First-principles data

When FrAu3S2 (francium gold sulfide) (P-3m1) is calculated with DFT-r2SCAN, the theoretical bandgap energy is 2.45 eV.
When SrCaNCl (R-3m) is calculated with DFT-HSE06, the volumetric mass density is 3.503 g/cm^3, the mean NN distance is 2.645 Å, the lattice parameter a is 3.765 Å, the c lattice constant is 41.06 Å and the average nearest-neighbor distance at the 6-coordinate Cl site is 3.052 Å.
When Ti2TaNbC4 (titanium tantalum niobium carbide) (P4mm) is calculated with PET-MAD-S 1.6 (machine-learned potential), the C44 is 142.2 GPa, the VRH Poisson's ratio is 0.211, the longitudinal sound velocity v_l (polycrystalline) is 7.723 km s⁻¹, the polycrystalline transverse sound velocity is 4.674 km s⁻¹ and the elastic Debye temperature θ_D is 697.5 K.
When BaSrTe2 (barium strontium telluride) (R-3m) (uniaxially strained by -1.5% along [11-20]) is calculated with PBEsol+D3, the theoretical bandgap energy is 1.70 eV.
When Mo3WN2 (Pmm2) is calculated with DFT-PBEsol, the lowest zone-center optical phonon frequency (negative if imaginary) is 133.8 cm^-1.
When TiGe2 (titanium germanide) (I4/mmm) (lattice parameters set to WGe2 values) is calculated with DFT-PBEsol, the average DOS within approximately ±0.2 eV of the Fermi level is 0.868 states/eV per atom and the average Fermi velocity is 4.378 10⁵ m/s.
When Al3AsSb2 (Imm2) is calculated with DFT-PBEsol (remark: doubtful), the mean clamped-ion dielectric constant is 11.32, the κ_l,avg (300 K) is 30.80 W/mK, the isotropic average of the lattice thermal conductivity tensor at 300 K in the absence of isotopic disorder is 31.31 W/mK and the direction-averaged n(0) is 3.364.
When CaZrB4 (calcium zirconium boride) (P6/mmm) is calculated with DFT-r2SCAN, the average DOS within approximately ±0.2 eV of the Fermi level is 0.258 states/eV per atom, the intraband plasma frequency ω_p (isotropic average) is 4.309 eV, the Drude plasma frequency for light polarized in the basal plane is 4.570 eV, the intraband plasma frequency ω_p (E ∥ c) is 3.732 eV, the ρ × λ (directional average) is 15.38 10⁻¹⁶ Ω m² and the basal-plane ρλ is 13.83 10⁻¹⁶ Ω m².